Simulation summary

wurtzite indium monoantimonide, (101̄0)-oriented surface, film thickness 15.9 Å
functional: DFT-r2SCAN
electron affinity χ: 4.0 eV
experimental value: InSb (zincblende, F-43m): electron affinity 4.59 eV (298 K)

tetragonal Th₂Cu [I4/mcm], (101)-oriented surface, film thickness 4.4 Å
functional: DFT-r2SCAN
⟨dNN⟩: 2.790 Å
distance between the top and bottom atomic planes of the slab: 2.788 Å
smallest interatomic separation: 2.611 Å